HSE run on InB2NSb2 (P3m1), on the lattice of GaB2NSb2 finished: theoretical E_gap = 0.00 eV
GGA-PBEsol run on monoclinic Li4Sn2S5O (Cm, no. 8) (remark: doubtful) finished: ε_s = 8.9
PET-OMat-S (machine-learned potential) run on Ca2NiI (P21/m) finished: cell volume per atom = 28.4 A^3/atom
r²SCAN run on tetragonal BaLuCuFeO5 (P4mm, no. 99), +1.5% uniaxial strain along [110], other dimensions held (remark: not the ground state) finished: average nearest-neighbor distance = 2.070 Å, distance from copper to the closest atom in its first coordination shell = 1.945 Å, distance from copper to the furthest atom in its first coordination sphere = 1.945 Å
HSE run on Fe3RhPt2 (P3m1), on the lattice of Ru3RhPt2 finished: density of states N(E) averaged over approximately E_F ± 0.2 eV = 0.449 states/eV per atom, spin polarization near the Fermi level = -34.96 %, largest atomic spin magnetic moment = 3.357 μB
rev-vdW-DF2 run on orthorhombic ordered W0.75Mo0.25Se1.5Te0.5 (Pmm2, no. 25) finished: conduction-band effective mass = 0.65 m₀
LDA (VWN) run on trigonal Rh2Al2Sn (P-3m1, no. 164), on the lattice of Rh2In2Sn finished: theoretical E_gap = 0.00 eV
DFT-LDA run on rhombohedral Hf2NbMo3 (R-3m, no. 166) finished: cell volume per atom = 17.5 A^3/atom
DFT-LDA run on monoclinic C2HgN2Te2 (C2/m, no. 12) finished: min. optical phonon freq. at Γ (imag. as negative) = -47.49 cm⁻¹
GGA-PBEsol run on CaNiO (P42/mmc) finished: elastic stiffness constant C44 = 38.66 GPa, ν (Hill average) = 0.288, polycrystalline longitudinal sound velocity = 6.263 km/s, transverse sound velocity v_t of the polycrystalline aggregate = 3.415 km/s, Debye temperature Θ_D from the average sound velocity = 469.7 K
PET-OMat-S (machine-learned potential) run on Ba2Zn7In (P-4m2) (remark: doubtful: it relaxed to a cell whose proportions differ from the given one's by over 8%; without LO-TO splitting) finished: top zone-centre optical mode = 146 cm⁻¹
WC run on CsHgN3O6 (R3) finished: hole eff. mass (directional harmonic avg.) = 1.320 m₀
r²SCAN run on orthorhombic Sn5Hg2Se3Te4 (Imm2, no. 44) finished: density of states N(E) averaged over approximately E_F ± 0.4 eV = 0.332 states/eV per atom
r²SCAN run on hexagonal CaAuAs (P-6m2, no. 187), +1.2% uniaxial strain along [1-100] finished: cell volume per atom = 22.9 A^3/atom
GGA-PBEsol run on monoclinic Bi6Se5 (C2/m, no. 12) finished: mean distance between the bismuth site and the 5 closest atoms = 3.057 Å
GGA-PBEsol run on tetragonal Sc5Sb4S (I4/mmm, no. 139) finished: density of states N(E) averaged over approximately E_F ± 0.2 eV = 0.275 states/eV per atom, shear modulus (VRH average) = 41.46 GPa, isotropic Young's modulus in the Voigt–Reuss–Hill (VRH) scheme = 105.1 GPa, elastic stiffness constant C11 = 123.1 GPa, elastic stiffness constant C12 = 73.47 GPa, elastic stiffness constant C13 = 25.62 GPa